DFT results

At the LAK on r2SCAN geometries level, cubic ZnS (F-43m) with Cl/(Cl+S) = 1.56% (4.0×10²⁰ cm⁻³) (periodic array of neutral dopants, at the undoped r2SCAN lattice, no spin-orbit coupling) (remark: the same calculation in HSE06 missed its lab check) shows an absorption-edge blueshift of the pristine host in the rigid-band approximation (RBA) at equivalent electron doping of 0.742 eV, a m*_e,opt of the undoped host in the RBA at matched carrier density of 0.375 m_e and an unscreened plasma energy of the undoped host in the rigid-band approximation at the same electron concentration of 1.21 eV.
At the LAK on r2SCAN geometries level, Hf-doped Zn2SnO4 (P4122), 6.25% Hf_Zn, 1.5×10²¹ cm⁻³ (periodic array of neutral dopants, site beside 6 O, at the undoped r2SCAN lattice, site symmetry 2, no spin-orbit coupling) (remark: the same calculation in HSE06 missed its lab check; another form is close in energy, and other methods may prefer it) shows an absorption-edge blueshift of the pristine host in the rigid-band approximation (RBA) at equivalent electron doping of 1.902 eV, a m*_e,opt of the undoped host in the RBA at matched carrier density of 0.575 m_e and an unscreened plasma energy of the undoped host in the rigid-band approximation at the same electron concentration of 2.72 eV.
At the HSE06 on r2SCAN geometries level, the F-43m CdTe host with sodium incorporated at 3.12% of the cadmium lattice positions (4.5×10²⁰ cm⁻³) (periodic array of neutral dopants, at the undoped r2SCAN+rVV10 lattice, no spin-orbit coupling) (remark: this method missed its lab check) shows a ΔE_BM (pristine host, rigid-band model, equal hole density) of 0.262 eV, an optical effective mass of the undoped host at the same hole concentration in the rigid-band approximation of 0.593 m_e and an unscreened ħω_p (undoped host, rigid bands, same hole concentration) of 1.02 eV.
At the r²SCAN level, crystalline ZnSe (F-43m) containing 6.25 Cl_Se impurities per hundred Se sites (1.4×10²¹ cm⁻³) (periodic array of neutral dopants, at the undoped r2SCAN lattice, no spin-orbit coupling) (remark: the same calculation in HSE06 missed its lab check) shows an absorption-edge blueshift of the pristine host in the rigid-band approximation (RBA) at equivalent electron doping of 1.477 eV, a m*_e,opt of the undoped host in the RBA at matched carrier density of 0.409 m_e and an unscreened plasma energy of the undoped host in the rigid-band approximation at the same electron concentration of 2.15 eV.
At the r²SCAN level, the F-43m ZnSe host with phosphorus incorporated at 3.12% of the selenium lattice positions (6.9×10²⁰ cm⁻³) (periodic array of neutral dopants, at the undoped r2SCAN lattice, no spin-orbit coupling) (remark: the same calculation in HSE06 missed its lab check) shows an optical band gap widening of 0.207 eV, a hole optical mass of 0.709 m_e and an unscreened plasma energy ħω_p of 1.16 eV.
At the TASK on r2SCAN geometries level, the F-43m InAs host with mercury incorporated at 3.12% of the indium lattice positions (5.6×10²⁰ cm⁻³) (periodic array of neutral dopants, at the undoped r2SCAN+rVV10 lattice, no spin-orbit coupling) (remark: the same calculation in HSE06 missed its lab check) shows a ΔE_BM (pristine host, rigid-band model, equal hole density) of 0.365 eV, an optical effective mass of the undoped host at the same hole concentration in the rigid-band approximation of 0.460 m_e and an unscreened ħω_p (undoped host, rigid bands, same hole concentration) of 1.29 eV.
According to LAK on r2SCAN geometries, MgZnO2:Cl (space group Pmc2₁) with Cl substituting 6.25% of O, [Cl_O] = 2.6×10²¹ cm⁻³ (ordered alloy, periodic array of neutral dopants, site beside 2 Mg and 2 Zn, at the undoped r2SCAN lattice, site symmetry m, no spin-orbit coupling) (remark: the same calculation in HSE06 missed its lab check; another form is close in energy, and other methods may prefer it) has an absorption-edge blueshift of the pristine host in the rigid-band approximation (RBA) at equivalent electron doping of 1.577 eV, a m*_e,opt of the undoped host in the RBA at matched carrier density of 0.596 m_e and an unscreened plasma energy of the undoped host in the rigid-band approximation at the same electron concentration of 2.47 eV.
At the HSE06 on r2SCAN geometries level, crystalline ZnSe (F-43m) containing 6.25 Al_Zn impurities per hundred Zn sites (1.4×10²¹ cm⁻³) (periodic array of neutral dopants, at the undoped r2SCAN lattice, no spin-orbit coupling) (remark: this method missed its lab check; the sampled k-points may miss some valleys) shows an optical band gap widening (undoped host, same electron concentration, jellium background) of 1.495 eV, an optical mass of the pristine host at the same free-electron density with compensating jellium of 0.388 m_e and an intraband plasma frequency of the pure host at equal electron doping with a homogeneous neutralizing background of 2.21 eV.